At the MACE-MPA-0+D3(BJ) (machine-learned potential) level, a neutral Zn-on-Ge antisite defect in Rb2ZnGe (Cmcm) (vs. pure elements, 32 atoms/cell) shows a defect formation enthalpy ΔH_f of 1.29 eV.